First-principles data

We ran revPBE on Ti3Mo3SiGe2 (space group No. 189) (using the Ti3Co3SiGe2 cell parameters) and found that its density of states at the Fermi level is 1.024 states/eV per atom. When TaIrAl2 (space group No. 119) is calculated with SCAN, the density of states at the Fermi level is 0.505 states/eV per atom and the mean Fermi velocity is 3.826 10⁵ m/s. We ran PBEsol on MnCuF4 (space group Cmmm) and found that its density of states at the Fermi level is 0.464 states/eV per atom, its spin polarisation near the Fermi level is 100 % and its largest spin moment on one atom is 4.166 μB. When a sheet of TiWS2Se2 is calculated with PBEsol (remark: doubtful), the density of states at the Fermi level is 0.456 states/eV per atom. When HfPtTe4 (space group P2/m) is calculated with PBE+rVV10L, the density of states at the Fermi level is 0.379 states/eV per atom. We ran PBE on CaCoO2 (space group No. 123) (-1.6% uniaxial deformation along [100]) and found that its density of states at the Fermi level is 0.767 states/eV per atom, its mean Fermi velocity is 2.764 10⁵ m/s, its spin polarisation near the Fermi level is -74.89 %, its largest spin moment on one atom is 1.761 μB, its energy relative to the unstrained cell is 1.982 meV/atom and its uniaxial stress, positive in tension is -3.102 GPa. We ran PBEsol on C54-TiSi2 (under biaxial strain of -0.8% in the (010) plane) and found that its density of states at the Fermi level is 0.379 states/eV per atom and its mean in-plane stress, positive in tension is -3.923 GPa. We ran PBEsol on HfTi2NiSi4 (space group No. 6) (under 20 GPa pressure) and found that its density of states at the Fermi level is 0.437 states/eV per atom. We ran PBE+D3(BJ) on BiGaSe2Te (space group R3m) and found that its density of states at the Fermi level is 0.084 states/eV per atom. When MoReS4 (space group No. 187) is calculated with rVV10, the density of states at the Fermi level is 0.897 states/eV per atom. When ordered FeGe0.25Si0.75 (space group No. 146) is calculated with r2SCAN, the density of states at the Fermi level is 0.681 states/eV per atom, the spin polarisation near the Fermi level is -68.96 % and the largest spin moment on one atom is 1.332 μB. We ran r2SCAN on Si2CGe (space group R3m) and found that its density of states at the Fermi level is 0.158 states/eV per atom and its mean Fermi velocity is 6.542 10⁵ m/s. We ran WC on Ta2CrC2 (space group No. 166) and found that its density of states at the Fermi level is 0.563 states/eV per atom, its spin polarisation near the Fermi level is 60.97 % and its largest spin moment on one atom is 1.367 μB. We ran PBEsol on CrMoCN (space group No. 156) (under biaxial strain of -1% in the (0001) plane) and found that its density of states at the Fermi level is 0.727 states/eV per atom, its mean Fermi velocity is 2.180 10⁵ m/s, its spin polarisation near the Fermi level is 52.14 %, its largest spin moment on one atom is 0.715 μB, its energy relative to the unstrained cell is 1.289 meV/atom and its mean in-plane stress, positive in tension is -2.194 GPa. When Hg2TeS (space group R-3m) (on the lattice of Pb2TeS) is calculated with revPBE, the density of states at the Fermi level is 0.760 states/eV per atom. We ran PBEsol on SrCd2Sb2 (space group No. 164) and found that its density of states at the Fermi level is 0.018 states/eV per atom.